4H-SiC in P63mc, P on C's site next to vanadium (V, which isn't a vacancy) on Si's site, 4H polytype, charge 0, spin 1, on the quasi-cubic site of C and the quasi-cubic site of Si, about C3v symmetry by HSE => net unpaired spin on all carbon atoms combined 0.08 electrons, net unpaired spin on all phosphorus atoms combined 0.02 electrons, net unpaired spin on all silicon atoms combined 0.13 electrons, net unpaired spin on all vanadium atoms combined 1.77 electrons